Calculated properties

HfO2 (Pca21), Si on Hf's site next to a vacancy of O, charge +1, spin 1/2, on the O site with 4 Hf at a mean 2.18 Å, about C1 symmetry, nucleus: Hf with 7 O at 2.06 to 2.24 Å, 3.77 Å from the atom with the most spin by DD-PBE0 on HSE06 geometries (remark: hardly checked against measurements for such a metal; the electron may be partly the host's own; the orbital term is left out, and may be large; the isotropic part lacks core polarization) → ¹⁷⁷Hf isotropic hyperfine parameter a_iso 13.0 MHz, ¹⁷⁷Hf dipolar HFC A_dip (A∥ = A_iso + 2A_dip) 0.54 MHz
HfSiO4 (I41/amd), B on Si's site next to F on O's site, charge +1, spin 1/2, about Cs symmetry, nucleus: Hf with 8 O at 2.04 to 2.38 Å, 2.38 Å from the atom with the most spin by r²SCAN on HSE06 geometries (remark: the isotropic part lacks core polarization) → ¹⁷⁷Hf isotropic hyperfine parameter a_iso -7.72 MHz, ¹⁷⁷Hf dipolar HFC A_dip (A∥ = A_iso + 2A_dip) -0.49 MHz